DFT results

hexagonal WMoSe₄ (P6̄m2) / PBE+D3(BJ) / enthalpy of formation: -0.62 eV atom⁻¹
orthorhombic Mg₂TaSb₃O₁₂ (Cmm2) / DFT (PBEsol) / enthalpy of formation: -2.08 eV atom⁻¹
monoclinic ScGa₃O₆ (Cm) / SevenNet-l3i5 (machine-learned potential) / enthalpy of formation: -2.27 eV atom⁻¹
TaNbN2 (Imm2) / MACE-MPA-0+D3(BJ) (machine-learned potential) / enthalpy of formation: -1.12 eV atom⁻¹
rhombohedral Zr₃Si₃N₈ (R3) / DFT (PBE) (remark: doubtful: it includes the strain energy of another functional's geometry) / enthalpy of formation: -1.09 eV atom⁻¹
tetragonal Ti₃Ta₃C₄N₂ (P4mm) / optB88-vdW (remark: doubtful: it includes the strain energy of another functional's geometry) / enthalpy of formation: -1.19 eV atom⁻¹
monoclinic Ga₆AsSb₅ (Cm) / DFT (PBEsol) / enthalpy of formation: -0.14 eV atom⁻¹
orthorhombic InBPSb (Pmm2) / PET-OMAD-S (machine-learned potential) / enthalpy of formation: 0.17 eV atom⁻¹
tetragonal CeLi₂P₂ (P4/nmm) / DFT (PBEsol) / enthalpy of formation: -0.86 eV atom⁻¹
tetragonal Sn₂Mg₃As₂O₂ (I4/mmm) / MACE-MPA-0 (machine-learned potential) / enthalpy of formation: -0.95 eV atom⁻¹
trigonal BeZn₂S₂Se (P3m1) / PET-OMAD-S (machine-learned potential) / enthalpy of formation: -0.80 eV atom⁻¹
rhombohedral SbBN₂ (R3m) / PET-OMat-S (machine-learned potential) / enthalpy of formation: 0.35 eV atom⁻¹
Tb2Co14Ga3 (R3m) / DFT (PBE) / enthalpy of formation: -0.20 eV atom⁻¹
monoclinic ZnSeO₄ (zinc selenate) (P2/c) / DFT (PBE) / enthalpy of formation: -0.73 eV atom⁻¹; vs expt.: ZnSeO4 (phase not stated): formation enthalpy -664.73 kJ/mol, or -1.1482 eV/atom (298.15 K, solution calorimetry)
rhombohedral CdGePAs (R3m) / PET-OMAD-S (machine-learned potential) / enthalpy of formation: 0.10 eV atom⁻¹
InGa3P3As (P3m1) / DFT-LDA / enthalpy of formation: -0.30 eV atom⁻¹